formula & symmetry & system & method & remark & result \\
\hline
the reaction Cu(vtms)* → Cu* + vtms* on Al-terminated θ-CuAl2(001) & - & vtms: vinyltrimethylsilane, SiC5H12 & r2SCAN+rVV10//rev-vdW-DF2 & this method puts whole depositions too far uphill; the surface itself rearranges & reaction energy for separately adsorbed reactants and products -0.37 eV \\
polar orthorhombic hafnium(IV) oxide & Pca2$_1$ & Ta interstitial defect (Ta$_{i}$) & r2SCAN with HSE06 band edges & a lower state may be missing; spin-orbit coupling matters here, and is left out; less sure for a partly filled d or f shell; a charge may not be stable; the host's gap may be too narrow & trap level E$_t$ − E$_v$ (2+/3+) 3.46 eV; trap depth E$_c$ − E$_t$ (2+/3+) 2.62 eV; trap level E$_t$ − E$_v$ (+/2+) 3.50 eV; trap depth E$_c$ − E$_t$ (+/2+) 2.58 eV \\
reaction Mo((CH3)3CN)2(N(CH3)2)* → Mo((CH3)3CN)(N(CH3)2)* + (CH3)3CN* on Mo/N-terminated β-Mo2N(001) & - & - & RPBE//rev-vdW-DF2 & the program warned about an electronic state; the barrier may be too low, as DFT didn't follow the whole path & activation energy from the adsorbed reactant 1.07 eV \\
gaseous BBrI2 & - & name: bromodiiodoborane & B2GP-PLYP-D3(BJ)//ωB97X-D3(BJ) & not checked against measurements & adiabatic ionization energy (rearranged cation) 9.22 eV; EA_v 0.68 eV; electron affinity E(optimized neutral) − E(optimized anion) 1.13 eV; anion vertical electron detachment energy (VEDE) 1.92 eV \\
substitutional defect O_Te in an unsupported 2H-WTe$_2$ sheet one monolayer thick & - & - & HSE06 & the defect holds the carrier little better than the perfect sheet does; such values missed their lab check & trap level E$_t$ − E$_v$ (-/0) 1.64 eV; trap depth E$_c$ − E$_t$ (-/0) -0.12 eV; (0/-1) charge transition level relative to the vacuum level -3.35 eV \\
second transition state in the aqueous cleavage of the Si-N bond of Si(OSiH3)2(NH2)-NHSiH3 (a cluster model of silicon oxynitride) by HF2⁻ & - & 3 further explicit waters, etchant at 1 mol/L, associative path; at this point: Si-F forms & B3LYP-D4/C-PCM & - & d(Si–N) for the bond to the leaving group 1.745 Å; imag. freq. (abs. value) 101 cm^-1; r(Si–F, forming) 2.494 Å; forming bond–leaving group bond angle 171 ° \\
selenium–rhodium neutral-atom pair in isolation & - & lowest-energy state found, zero impact parameter, as a function of c.m. collision energy & scalar-relativistic CCSD(T) & not checked against measurements & r$_{min}$(E = 1 eV) 1.736 Å; r$_{min}$(E = 3 eV) 1.671 Å; r$_{min}$(E = 10 eV) 1.533 Å; r$_{min}$(E = 30 eV) 1.348 Å; r$_{min}$(E = 100 eV) 1.110 Å; r$_{min}$(E = 300 eV) 0.883 Å \\
the gas-phase reaction GaEt3(py) → GaEt3 + pyridine & - & py: pyridine & a collision-limit estimate on ωB97M(2)//PBE0-D3(BJ) & not checked against measurements & log10(k∞,max/s⁻¹) at 200 °C 9.2; log10(k∞,max/s⁻¹) at 300 °C 10.8; log10(k∞,max/s⁻¹) at 400 °C 11.9 \\
non-crystalline SiO$_2$ carrying 4.1 Si-CH$_3$ terminations per nm² of surface & - & Hf atom (in a molecule with no bond to the surface; bonded to 3 N and 5 C) of intact adsorbed HfCp(NMe2)3, θ = 0.69 nm⁻² & PBEsol ΔSCF on r2SCAN+rVV10 geometries & not checked against measurements; one small patch, and a learned potential made the glass; less sure for a transition metal in a compound & Hf 4f7/2 core-electron binding energy shift (ΔCEBE) from Hf attached to 3 N and 5 C in gaseous (C5H5)Hf[N(CH3)2]3 -0.67 eV \\
bare Cu(111) & - & reaction HfCp(NMe2)3 → C11H22HfN3* + H* (by C-H scission; HfCp(NMe2)3 = (cyclopentadienyl)tris(dimethylamido)hafnium) at a full inhibitor layer of benzenethiol (bound by PhSH → C6H5S* + ½ H2; 5.4 per nm²), less one molecule per cell,, 1.48 nm² cell & r2SCAN+rVV10 & a surface atom is drawn up, over an unknown barrier; an unconfirmed saddle & transition-state Bader charge of the reacting Cu atom 0.36 e; transition-state Bader charge of the reacting C atom 0.65 e; transition-state Bader charge of the reacting H atom -0.30 e \\
monoclinic (P21/c) HfO2 with La on 6.25% of the cation sites and Nb on 6.25% of the cation sites & - & stress-free, one quasi-random Hf28La2Nb2O64 cell & r2SCAN+rVV10 & - & mean Bader charge on La atoms 2.14 e; mean Bader charge on Hf atoms 2.72 e; mean Bader charge on Nb atoms 2.87 e; mean Bader charge on O atoms -1.35 e \\
clean Ru(0001) surface & - & Ru atom (bonded to 8 C, and to 3 Ru of the surface) of intact adsorbed (benzene)(1,3-cyclohexadiene)ruthenium, θ = 0.99 nm⁻² & RPBE ΔSCF on r2SCAN+rVV10 geometries & not checked against measurements; partly dissociated, with a bond stretched by over 18%; at best metastable, as a reacted form is lower; less sure for a transition metal in a compound & core-level Ru 3d5/2 binding-energy shift (relative to Ru bonded to 10 C in gaseous Ru(C6H6)(chd), after adding the adsorbate-free surface's work function) -0.40 eV \\
an O vacancy holding two H in amorphous InGaZnO4 of low density (4.75 g/cm³) & - & mean over sites, Fermi level at the conduction band minimum, against ½O2 and ½H2 & HISS & a learned potential made the glass; not checked against measurements & E$_{form}$, charge state +2 4.07 eV; E$_{form}$, charge state 0 3.78 eV \\
clean (110)-oriented GaAs surface & - & reaction Bi (adatom) + As (top layer) → Bi (top layer) + As (adatom) (an adatom's exchange into the top layer), surface cell area 1.35 nm² & r2SCAN+rVV10 & - & lower-bound estimate of the transition structure's imaginary frequency 72 cm^-1 \\
wurtzite aluminium nitride & - & Mn substituting for Al (MnAl), neutral charge state, spin moment 4 μ$_B$, defect density 1×10²⁰ cm⁻³ & HSE06 (partly with r2SCAN force constants) + T-matrix and Boltzmann transport & the same calculation in r2SCAN missed its lab check; leaves out scattering by the defect's spin or reorientation & avg. phonon-defect relaxation rate 1/τ$_{def}$ (f = 2 THz) 1.3 ns⁻¹; avg. phonon-defect relaxation rate 1/τ$_{def}$ (f = 3 THz) 9.1 ns⁻¹; avg. phonon-defect relaxation rate 1/τ$_{def}$ (f = 4 THz) 53 ns⁻¹; avg. phonon-defect relaxation rate 1/τ$_{def}$ (f = 6 THz) 220 ns⁻¹; avg. phonon-defect relaxation rate 1/τ$_{def}$ (f = 8 THz) 93 ns⁻¹; avg. phonon-defect relaxation rate 1/τ$_{def}$ (f = 12 THz) 75 ns⁻¹ \\
ion-pair production in the gas phase (e + Ru(CO)$_3$(N$_2$) → CO⁺ + Ru(CO)$_2$(N$_2$)⁻ + e) & - & - & CCSD(T)//ωB97X-D3(BJ) & not checked against measurements; some of this molecule's thresholds have a large triples correction & minimum energy thermochemically required for the reaction at 0 K 14.13 eV \\